First-principles data

At the r2SCAN meta-GGA level, Te at the Σ5 (210)[001] symmetric tilt grain boundary in fcc Cu (one solute atom per 0.86 nm²) (remark: not checked against measurements) shows a free-surface segregation energy from a substitutional site in bulk Cu (negative if bound) (solute at its most stable site on either fracture surface) of -3.49 eV.